Calculated properties

[r²SCAN with HSE06 band edges] ferroelectric LN, chromium on the lithium site (Cr_Li) (remark: this method missed its lab check on levels): zero phonon line (electron capture at charge +3) = 3.15 eV, relaxation energy (electron capture at charge +3) = 0.98 eV, mean phonon energy (electron capture at charge +3) = 76 meV, lower bound on the Huang Rhys factor (electron capture at charge +3) = 13.0, classical barrier to nonradiative capture (electron capture at charge +3) = 1.19 eV, emission width at 300 K (electron capture at charge +3) = 0.68 eV
[r²SCAN ΔSCF] In-Ga-Zn oxide (amorphous, 1:3:6 metal atomic ratio), metal atom (of those within 4 Å) whose 1s level changes most at interstitial H (charge +1) (remark: not checked against measurements; a learned potential made the glass; some sites aren't minima in HSE06; some sites include a lasting rearrangement of the glass): scatter (1σ) of the core-level Zn 2p binding-energy shift (over 10 sites where that is Zn) = 0.42 eV